Calculated properties

| formula | symmetry | functional | remark | energy of mixing from Sr2CuO3 and Pb2CuO3 in the Immm structure [meV/atom] |
|---|---|---|---|---|
| SrPbCuO3 | C2/c, monoclinic | AM05 | doubtful: it includes the strain energy of another functional's geometry | -16.66 |
| SrPb3Cu2O6 | C2, monoclinic | GGA-PBEsol | doubtful: the cell and its end members may not have kept one structure | -9.299 |